Calculated properties

## clean Ir(111), C atom (bonded to 3 H and C; C-C 1.51 Å; one of 2 alike) of intact adsorbed Ir(acac)3, coverage 0.63 × 10¹⁴ cm⁻²
r2SCAN on r2SCAN+rVV10 geometries results
Bader charge of C (ground state): -0.01 e
Bader charge of C (with the core hole, counting its charge): -1.11 e
adsorbate's gain of Bader electrons with the core hole (which overstates the charge transfer): 0.65

## Hf₀.₅Zr₀.₅O₂, tetragonal, S.G. P42/nmc, 12.5% of cation sites occupied by Ti, in-plane cell vectors of the polar phase's (111) plane scaled by -2% biaxial strain, own orientation of lowest energy, one special quasi-random Hf₁₄Zr₁₄Ti₄O₆₄ cell
r2SCAN+rVV10 results
remark: the tetragonal cell is distorted, and is tetragonal only on average
effective coordination number of O: 3.1
mean bond length of O: 2.096 Å

## GaN(0001) (initially 0.75 ML NH₂ + 0.25 ML NH₃ filling the Ga top sites) with 5.7 Cl atoms per nm² in place of NH₂, reaction NH2(surface) + HCl(g) → Cl(surface) + NH3(g), 1.05 nm² supercell
rev-vdW-DF2//r2SCAN+rVV10 results
remark: not checked against measurements; the polar slab has an unscreened field
mean reaction energy (from zero up to this coverage): -0.95 eV
mean reaction energy (from 2.9 per nm² up to this coverage): -0.79 eV

## reactant complex for gas-phase oxidative addition of HBr to Ru(C₆H₆) to give RuH(C₆H₆)Br, triplet electronic state
ωB97X-D3(BJ) (ωB97X-V for some structures) results
entropy at 298 K and 1 bar relative to the separated reactants: -106.0 J/(mol K)

## amorphous indium gallium oxide with an atomic In:Ga ratio of 3:1, O atom (bonded to 2 In and 1 Ga; 2.78 Å from the defect) at an O vacancy holding one H (charge +1; as H on metal; the missing O was bonded to 4 In; nearest metals In at 2.2 Å, In at 2.4 Å, In at 2.6 Å, In at 2.7 Å and Ga at 2.9 Å)
HSE06 on r2SCAN geometries results
remark: such values missed their lab check; a learned potential made the glass
quadrupole coupling C_Q of ¹⁷O: 4.64 MHz

## clean AlAs(110) surface, reaction H2S(g) → SH* + H* (dissociative adsorption; SH goes to the Al atom and H to the As atom) at two bonded surface atoms (bare Al and bare As), cell area 1.36 nm²
transition-state theory on RPBE//r2SCAN+rVV10 results
remark: r2SCAN+rVV10 missed its lab check on barriers
log10 of the rate of crossing the barrier in s⁻¹ (from the gas at 1 Torr, per free site, 400 °C): -0.2
log10 of the rate of crossing the barrier in s⁻¹ (from the gas at 1 Torr, per free site, 550 °C): 0.4
log10 of the rate of crossing the barrier in s⁻¹ (from the gas at 1 Torr, per free site, 700 °C): 0.8
log10 of the rate constant of crossing the barrier in s⁻¹ (from the adsorbed state, 400 °C): 7.5
log10 of the rate constant of crossing the barrier in s⁻¹ (from the adsorbed state, 550 °C): 8.6
log10 of the rate constant of crossing the barrier in s⁻¹ (from the adsorbed state, 700 °C): 9.3

## RhCl₃ on H-precovered Rh(111) (11.9 H/nm²), supercell area of 1.01 nm²
RPBE//rev-vdW-DF2 results
remark: the same calculation in rev-vdW-DF2 missed its lab check on clean surfaces
adsorption energy (negative if bound): -1.86 eV

## ferroelectric orthorhombic HfO₂, La_Hf defect, charge +1, spin 1, about C1 symmetry, nucleus: O with 1 O at 2.08 Å, 2 Hf at 2.10 to 2.11 Å and 1 La at 2.31 Å, 5.23 Å from the atom with the most spin
DD-PBE0 on HSE06 geometries results
remark: a lower, rearranged state exists; the defect's images may have set the spin's place; the electron may be partly the host's own
isotropic ¹⁷O hyperfine coupling a: -26.8 MHz
axial ¹⁷O hyperfine coupling b (A∥ = a + 2b): -43.2 MHz
quadrupole coupling eQVzz/h of ¹⁷O: -8.88 MHz
net spin on the atom (in its Voronoi cell): 0.525 electrons